Crystal & System & Theory & Remark & Result \\
\hline
clean and atomically smooth fcc Al(111) surface & primitive surface cell & PBEsol + Boltzmann transport & the same calculation in r2SCAN missed its lab check & diffuseness 1 - p of electron scattering (share of drift momentum lost, 0 if specular) 0.486; added resistivity times thickness per surface of a thick film 4.34 μΩ cm nm; diffuseness 1 - p of electron scattering (share of drift momentum lost, 0 if specular) (before relaxation) 0.485; added resistivity times thickness per surface of a thick film (if it were fully diffuse) 8.93 μΩ cm nm \\
S adatom on bcc Mo(211), one per surface cell & 146 Å² surface cell & r2SCAN + Boltzmann transport & this method missed its lab check & diffuseness 1 - p of electron scattering (share of drift momentum lost, 0 if specular) 0.534; added resistivity times thickness per surface of a thick film (averaged over current directions) 6.13 μΩ cm nm; added resistivity times thickness per surface of a thick film (current along [1-1-1]) 5.30 μΩ cm nm; added resistivity times thickness per surface of a thick film (current along [01-1]) 6.96 μΩ cm nm; diffuse-scattering cross-section per defect 22.1 Å²; rise in resistivity times thickness over the clean surface's, scaled to one defect per nm² 2.53 μΩ cm nm \\
Al-terminated CsCl-type NiAl(100) roughened by a two-layer-high mound of about one monolayer of its own atoms & 131 Å² surface cell & PBEsol + Boltzmann transport & the same calculation in r2SCAN missed its lab check on pure metals & diffuseness 1 - p of electron scattering (share of drift momentum lost, 0 if specular) 0.836; added resistivity times thickness per surface of a thick film 9.58 μΩ cm nm \\
CsCl-type RuAl(110) with 8.0 H atoms per nm², deposited at random and annealed & mean of 2 samples, 101 Å² surface cell & LAK + Boltzmann transport & the same calculation in r2SCAN missed its lab check on pure metals & diffuseness 1 - p of electron scattering (share of drift momentum lost, 0 if specular) 0.556; added resistivity times thickness per surface of a thick film (averaged over current directions) 6.09 μΩ cm nm; added resistivity times thickness per surface of a thick film (current along [001]) 1.96 μΩ cm nm; added resistivity times thickness per surface of a thick film (current along [1-10]) 10.22 μΩ cm nm \\
P-3m1 Pt2Al3(01-12) with one adsorbed C atom per cell & 151 Å² surface cell & r2SCAN + Boltzmann transport & this method missed its lab check on pure metals & diffuseness 1 - p of electron scattering (share of drift momentum lost, 0 if specular) 0.846; added resistivity times thickness per surface of a thick film (averaged over current directions) 24.43 μΩ cm nm; added resistivity times thickness per surface of a thick film (current along [2-1-10]) 20.27 μΩ cm nm; added resistivity times thickness per surface of a thick film (current along [01-1-1]) 28.58 μΩ cm nm; diffuse-scattering cross-section per defect 49.4 Å²; rise in resistivity times thickness over the clean surface's, scaled to one defect per nm² 14.26 μΩ cm nm \\
silicon-terminated NiSi$_{2}$(111) (C1, CaF2 prototype) carrying one chemisorbed or physisorbed Cl atom per cell & cut with its top layer 0.78 Å above the next (Ni) layer, 151 Å² surface cell & r2SCAN + Boltzmann transport & this method missed its lab check on pure metals & diffuseness 1 - p of electron scattering (share of drift momentum lost, 0 if specular) 0.539; added resistivity times thickness per surface of a thick film 16.33 μΩ cm nm; diffuse-scattering cross-section per defect 6.5 Å²; rise in resistivity times thickness over the clean surface's, scaled to one defect per nm² 1.98 μΩ cm nm \\
fcc Cu(100) under a thin melt-quenched Al layer & layer of 26 atoms per nm², mean of 2 samples, 102 Å² surface cell & LAK + Boltzmann transport & the same calculation in r2SCAN missed its lab check; a learned potential made the layer; so thin a layer can crystallize, which makes the result depend on the cell & diffuseness 1 - p of electron scattering (share of drift momentum lost, 0 if specular) 0.399; added resistivity times thickness per surface of a thick film 4.55 μΩ cm nm \\
Al/Cu-terminated Pmmn Cu3Al(010) with a flat, clean surface & primitive surface cell, with the a axis shorter than b & LAK + Boltzmann transport & the same calculation in r2SCAN missed its lab check on pure metals & diffuseness 1 - p of electron scattering (share of drift momentum lost, 0 if specular) 0.129; added resistivity times thickness per surface of a thick film (averaged over current directions) 1.81 μΩ cm nm; added resistivity times thickness per surface of a thick film (current along [100]) 1.18 μΩ cm nm; added resistivity times thickness per surface of a thick film (current along [001]) 2.45 μΩ cm nm; diffuseness 1 - p of electron scattering (share of drift momentum lost, 0 if specular) (before relaxation) 0.126; added resistivity times thickness per surface of a thick film (if it were fully diffuse) 14.00 μΩ cm nm \\
fcc Cu(110) under a thin melt-quenched Ru layer & layer of 30 atoms per nm², mean of 2 samples, 108 Å² surface cell & LAK + Boltzmann transport & the same calculation in r2SCAN missed its lab check; a learned potential made the layer; so thin a layer can crystallize, which makes the result depend on the cell & diffuseness 1 - p of electron scattering (share of drift momentum lost, 0 if specular) 0.815; added resistivity times thickness per surface of a thick film (averaged over current directions) 10.74 μΩ cm nm; added resistivity times thickness per surface of a thick film (current along [1-10]) 10.54 μΩ cm nm; added resistivity times thickness per surface of a thick film (current along [001]) 10.95 μΩ cm nm \\
fcc Ir(111) with one adsorbed Ti atom per cell & 102 Å² surface cell & r2SCAN + Boltzmann transport & this method missed its lab check & diffuseness 1 - p of electron scattering (share of drift momentum lost, 0 if specular) 0.697; added resistivity times thickness per surface of a thick film 4.09 μΩ cm nm; diffuse-scattering cross-section per defect 19.6 Å²; rise in resistivity times thickness over the clean surface's, scaled to one defect per nm² 1.15 μΩ cm nm \\
hcp Ru(10-10) after random deposition of 7.6 F atoms per nm² and a subsequent anneal & mean of 2 samples, cut with its top layer 0.78 Å above the next, 92 Å² surface cell & r2SCAN + Boltzmann transport & this method missed its lab check & diffuseness 1 - p of electron scattering (share of drift momentum lost, 0 if specular) 0.809; added resistivity times thickness per surface of a thick film (averaged over current directions) 5.47 μΩ cm nm; added resistivity times thickness per surface of a thick film (current along [1-210]) 7.27 μΩ cm nm; added resistivity times thickness per surface of a thick film (current along [0001]) 3.68 μΩ cm nm \\
Si-terminated fluorite CoSi2(111) roughened by 0.25 monolayer of its own atoms on random lattice sites & mean of 2 samples, cut with its top layer 0.77 Å above the next (Co) layer, 147 Å² surface cell & r2SCAN + Boltzmann transport & this method missed its lab check on pure metals & diffuseness 1 - p of electron scattering (share of drift momentum lost, 0 if specular) 0.815; added resistivity times thickness per surface of a thick film 15.39 μΩ cm nm \\